Calculated properties

compound & space group & system & functional & remark & result \\
\hline
CoCuAl2 & P4/mmm & - & rev-vdW-DF2 & doubtful: it includes the strain energy of another functional's geometry & formation enthalpy -0.42 eV/atom \\
yttrium monoaluminate (YAlO₃) & R3̄c, no. 167 & (112̄0)-oriented surface, slab thickness = 10.5 Å & DFT (PBE) & - & electron affinity (EA) 2.40 eV \\
MnCrAl2O4Cl4 & Fmm2 & sheet, 2 layers & r2SCAN+rVV10 & - & calculated bandgap energy 0.42 eV \\
CsKTe₃ & Cmc2₁, no. 36 & (110)-oriented surface, slab thickness = 20.8 Å & PET-OMat-S (machine-learned potential) & - & surface energy per unit area 0.12 J m-2 \\